First-principles data

Task: estimate the DFT (r2SCAN) result for monoclinic CrHgO₆Pb₂ (P2₁/m, monoclinic).
Answer: net spin moment 0.0 μ_B/atom

Task: estimate the DFT (r2SCAN) result for tetragonal Co₅Ni (P4/mmm, tetragonal).
Answer: net spin moment 1.7 μ_B/atom

Q: What does r²SCAN+U give for cubic CsF₆KMo₂ (F-43m, cubic) (remark: the magnetic order is undecided)?
A: The net spin moment is 0.2 μ_B/atom.

Task: estimate the DFT (r2SCAN) result for cubic BiKLi₂ (Fm-3m, cubic).
Answer: net spin moment 0.0 μ_B/atom

Task: estimate the r²SCAN+rVV10 result for cubic BrCu₄I₃ (P-43m, cubic).
Answer: net spin moment 0.0 μ_B/atom

Q: What does r²SCAN+D4 give for β-ITe?
A: The net spin moment is 0.0 μ_B/atom.

Task: estimate the DFT (r2SCAN) result for cubic Ba₂InO₆Pa (Fm-3m, cubic).
Answer: net spin moment 0.0 μ_B/atom

Task: estimate the DFT (r2SCAN) result for tetragonal BaGaSn (I4₁md, tetragonal).
Answer: net spin moment 0.0 μ_B/atom